- CaYAgTe3 (Cmcm): r2SCAN meta-GGA (remark: doubtful) static permittivity 19.6
- MgCdZnO3 (Imm2): DFT (PBEsol) (remark: doubtful) static permittivity 9.5
- KNaLiVS4 (I-4): DFT (PBEsol) static permittivity 10.3
- BaRaCaSeO6 (F-43m): DFT (PBEsol) static permittivity 16.4